DFT results

Within PET-OMat-S (machine-learned potential), NiCo₅PdPt₅ (space group No. 8) is found to have a bulk elastic modulus of 160 GPa. Rh₂HfY₂ (space group No. 127) was studied in MACE-MPA-0 (machine-learned potential), where its bulk elastic modulus equals 101 GPa. Within PET-OMat-S (machine-learned potential), Fe3CoN4 (space group P-43m) is found to have a bulk elastic modulus of 258 GPa. Within rev-vdW-DF2, H₂HgNBr (space group No. 51) is found to have a bulk elastic modulus of 31 GPa. Ni₅Mg (space group No. 65) was studied in EAM (force field), where its bulk elastic modulus equals 120 GPa. Rb6TeSF2 (space group Fm-3m) was studied in DFT (PBEsol), where its bulk elastic modulus equals 22 GPa. Within PET-MAD-S 1.6 (machine-learned potential), TiWTa₂C₄ (space group No. 119) is found to have a bulk elastic modulus of 269 GPa. Within SevenNet-l3i5 (machine-learned potential), PtIrCa₄ (space group No. 15) is found to have a bulk elastic modulus of 42 GPa. Within DFT (PBEsol), AlInLa (space group No. 187) is found to have a bulk elastic modulus of 63 GPa. Within DFT (PBEsol), RbNbI4Cl2 (space group P-1) is found to have a bulk elastic modulus of 10 GPa. BiTi₂Hf₂Sb (space group No. 107) was studied in SevenNet-0 (machine-learned potential), where its bulk elastic modulus equals 113 GPa. RuAgKCl₆ (space group No. 149) was studied in DFT (PBEsol), where its bulk elastic modulus equals 16 GPa. Within DFT (PBEsol), NiScMg (space group No. 63) is found to have a bulk elastic modulus of 61 GPa. AlTlPo₂ (space group No. 140) was studied in DFT (PBEsol), where its bulk elastic modulus equals 28 GPa. Within DFT (PBEsol), Mn₃Nb₂Ge (space group No. 194) is found to have a bulk elastic modulus of 230 GPa. Within DFT (r2SCAN), NiCo₂Nb (space group No. 166) (remark: doubtful) is found to have a bulk elastic modulus of 227 GPa.